Crystal & Symmetry & Case & Functional & Remark & Average electron effective mass [m_0] \\
\hline
SSeSi & P2$_1$/c & under uniaxial strain of -1% in the [001] direction & GLLB-SC & doubtful & 0.73 \\
Al$_2$Au$_2$S$_3$Te & C2 & - & r²SCAN & doubtful: two programs disagree under PBEsol & 0.31 \\
CdMg$_4$S$_6$Zn & P2/m & - & PBEsol & - & 0.30 \\
As$_3$H$_4$MnNS$_6$ & R3 & (0001)-plane biaxial strain: +1.5% & HSE06 & - & 0.92 \\
Ca$_6$MoO$_{12}$W & R$\bar{3}$ & under uniaxial strain of +3% in the [11$\bar{2}$0] direction & LAK & doubtful & 4.82 \\
AsS3F & Pc & - & r²SCAN+D3(BJ) & - & 0.80 \\
Al$_3$In$_2$P$_4$Sb & Cm & - & r²SCAN & - & 0.33 \\
LaScAg2Cd2As4 & P3m1 & on the lattice of LaScAg2Cd2P4 & PBEsol & doubtful: the gap is so narrow that the bands may be inverted & 0.35 \\
Cd5ZnSSe5 & P3m1 & -3% biaxial strain in the (0001) plane & PBEsol & - & 0.06 \\
ZnSiO$_3$ (zinc metasilicate) & R$\bar{3}$c & - & PBEsol & - & 0.32 \\
Br$_6$NiSr & R$\bar{3}$ & - & PBEsol & - & 1.42 \\
CaO$_6$Sn$_2$Sr & Pmn2$_1$ & - & r²SCAN & - & 0.39 \\
Si2HCl5 & P21/c & at 0.5 GPa & rVV10 & doubtful & 1.99 \\
Pb$_4$S$_3$Se & Amm2 & - & r²SCAN+rVV10 & - & 0.24 \\
AlGa$_2$N$_4$Y & I$\bar{4}$ & - & PBEsol & - & 0.25 \\
C16H10ZnN4O2 & P-1 & -1.2% uniaxial strain along [100] & GAM & doubtful & 5.84 \\